Simulation summary

Task: estimate the HSE06 at r2SCAN's lattice result for $\mathrm{N_{Si}}$ in β-silicon nitride (P6$_{3}$/m) (charge state -1, C1 symmetry) (remark: the defect has a further local mode, which wasn't calculated).
Answer: mean N–N distance (defect N to 2 neighbours) 1.323 angstrom